Compound	Space group	System	Functional	Calculated band gap E_g [eV]	experiment
RbSbTe2	No. 160	-	GW (G0W0@PBEsol)	1.06	-
NiCu3	No. 139	(1 0 0) facet, thickness t = 3.6 Å	r²SCAN+rVV10	0.00	bulk Cu0.75Ni0.25 (alloy, Fm-3m): band gap 0 eV (metallic, no gap)
V4W3	No. 139	-	v2-sregTM	0.00	-
LiGaSi2O6 clinopyroxene	No. 15	(0 0 1) facet, thickness t = 5.0 Å	r²SCAN+D4	2.62	-
FrLi2As	-	(010) slab, ~14 Å thick, indexed on the ordered crystal's axes, outermost Li replaced by Ag	HSEsol	0.99	-
BaRh2GaAs	No. 107	-	HISS	0.00	-
AgCu6	No. 148	(11-20) facet, thickness t = 10.2 Å	DFT-HSE06	0.00	-
tetragonal BiOBr	P4/nmm	-	GW (G0W0@r²SCAN)	3.32	optical gap 2.72 eV (powder, Kubelka-Munk plot, indirect (exponent 1/2), UV-vis diffuse reflectance)
MoPtNi2	No. 139	(1 0 0) facet, thickness t = 3.7 Å	DFT-PBEsol	0.00	-
YNiO3	Pnma	(100) surface, 8.2 Å film	PBEsol+DMFT	0.00	-
LaNi4In6	I-42m	(001) surface, 4.7 Å film	DFT-PBEsol	0.00	-
CaTlInPbBr6	No. 146	-	DSH	4.63	-
MgTl2SiSe4	No. 121	(1 0 0) facet, thickness t = 7.9 Å	DFT-HSE06	1.60	-
Ag3Sn	-	(0001) slab, ≈7 Å thick, Sn → Pb substitution at the outermost Sn sites	DFT-PBEsol	0.00	-
Ru3ZnSi2	No. 123	(1 0 1) facet, thickness t = 11.1 Å	DFT-PBEsol	0.00	-
YSI	No. 59	2D sheet, 2L	DFT (LDA)	2.57	-
Ru4Rh5	No. 139	-	DFT-HSE06	0.00	-
Pb6S5	C2/m	-	HSE03	0.00	-
ordered Zr0.5Ti0.5Si2	No. 2	(0 1 0) facet, thickness t = 5.0 Å	DFT-HSE06	0.00	-
MnFe3Ni6	No. 11	-	DFT-HSE06	0.00	-
LaY2Ni4Zn2	No. 12	(0 1 0) facet, thickness t = 8.2 Å	DFT-HSE06	0.00	-
Ti3Zn2O	-	(001) film, about 8 Å thick (on the ordered crystal's own axes), with Zr for the outermost Ti	DFT-HSE06	0.00	-
MgScPt	No. 62	(0 0 1) facet, thickness t = 12.4 Å	HISS	0.00	-
Ba2ZnIn	No. 225	(1 1 0) facet, thickness t = 5.8 Å	DFT-HSE06	0.00	-
Au2Sn3	R-3c	(10-11) surface, 8.8 Å film	DFT-r2SCAN	0.00	-
La3FeAl3Si2	No. 189	(10-10) facet, thickness t = 12.2 Å	DFT-r2SCAN	0.00	-
barium nickelate	No. 186	(11-20) facet, thickness t = 8.4 Å	HSE12	2.89	-
Sn4PSe3	I4/mmm	(100) surface, 11.6 Å film	DFT-r2SCAN	0.00	-
Ta2AgF12	P-1	-	SOGGA	0.00	-
ordered Sb2Se0.5Te2.5	No. 44	-	SG4	0.00	-
ordered RbCl0.8I0.2	No. 12	(0 1 0) facet, thickness t = 9.4 Å	DFT-HSE06	4.65	-
BeAg2SnSe4	No. 121	-	PBEsol+D3(BJ)	0.00	-